Simulation summary

- gaseous InClI, name: chloroiodoindium: ωB97M-V//ωB97X-D3(BJ) E(cation//cation) − E(cation//neutral) -0.92 eV, E(anion//anion) − E(anion//neutral) -0.64 eV